First-principles data

At the DFT-PBEsol level, AgNi3PdSn [R3m] (remark: doubtful: the cell and its end members may not have kept one structure) shows an alloy formation enthalpy from the F-43m parent compounds AgNi4Sn and AgPd4Sn of -0.428 meV per atom.
At the DFT-PBEsol level, AgNiPd3Sn [R3m] (remark: doubtful: the cell and its end members may not have kept one structure) shows an alloy formation enthalpy from the F-43m parent compounds AgNi4Sn and AgPd4Sn of -20.95 meV per atom.